TlInBr3 (#146) was studied in DD-r²SCANH, where its calculated largest spacing between adjacent energy levels near the Fermi level equals 3.028 eV and its calculated ε(lowest unoccupied) − ε(highest occupied) equals 3.028 eV.
Zinc replacing aluminum (site 1 of 2) in Sc4Al3N7 (#12) (1 out of 9) was studied in HSE06, where its calculated largest spacing between adjacent energy levels near the Fermi level equals 1.893 eV and its calculated ε(lowest unoccupied) − ε(highest occupied) equals 0.000 eV.
Within HSE06, Al5P2As3 (C2) (remark: doubtful: differences from other cells or methods may come from unequal k-meshes, smearings or other settings) is found to have a calculated largest spacing between adjacent energy levels near the Fermi level of 2.164 eV.
Arsenic replacing selenium in a sheet of GeSSe (12.5% As doping) was studied in r²SCAN, where its calculated largest spacing between adjacent energy levels near the Fermi level equals 0.548 eV and its calculated ε(lowest unoccupied) − ε(highest occupied) equals 0.000 eV.
Within HSE06, arsenic replacing germanium in GeSi11 (#146) (1 out of 4) is found to have a calculated largest spacing between adjacent energy levels near the Fermi level of 0.807 eV and a calculated ε(lowest unoccupied) − ε(highest occupied) of 0.000 eV.
Within vdW-DF2, beryllium replacing magnesium (4-fold site) in CaMg2PBi (#156) (1 out of 18) is found to have a calculated largest spacing between adjacent energy levels near the Fermi level of 0.762 eV and a calculated ε(lowest unoccupied) − ε(highest occupied) of 0.762 eV.
Within HSE06, zinc replacing aluminum (site 4 of 4) in Ga4Al4P7As (#160) (1 out of 12) is found to have a calculated largest spacing between adjacent energy levels near the Fermi level of 1.942 eV and a calculated ε(lowest unoccupied) − ε(highest occupied) of 0.000 eV.
Platinum replacing phosphorus in chalcopyrite-type CuPN2 (6.25% Pt doping) was studied in r²SCAN, where its calculated largest spacing between adjacent energy levels near the Fermi level equals 1.414 eV and its calculated ε(lowest unoccupied) − ε(highest occupied) equals 0.103 eV.
A neutral Mg vacancy in MgCd3Se4 (P3m1) (32-atom cell) was studied in DD-RSH-CAM (remark: doubtful), where its calculated largest spacing between adjacent energy levels near the Fermi level equals 1.065 eV.
Arsenic replacing selenium in Mg2ZnSSe2 (#36) (1 out of 16) was studied in B1WC, where its calculated largest spacing between adjacent energy levels near the Fermi level equals 1.656 eV, its calculated ε(lowest unoccupied) − ε(highest occupied) equals 1.379 eV, its total spin moment m_s of the cell equals 1 μB and its maximum local spin moment equals 0.310 μB.
Sulfur replacing oxygen in ZrPbO4 (#15) (1 out of 16) was studied in PBEsol (remark: doubtful: it relaxed to a cell whose proportions differ from the given one's by over 8%), where its calculated largest spacing between adjacent energy levels near the Fermi level equals 1.244 eV and its calculated ε(lowest unoccupied) − ε(highest occupied) equals 1.224 eV.
S substituting for Se in CsCuZnSe2 (Cmme) (25% S) was studied in GW (G₀W₀@PBEsol), where its calculated largest spacing between adjacent energy levels near the Fermi level equals 3.021 eV and its calculated ε(lowest unoccupied) − ε(highest occupied) equals 3.021 eV.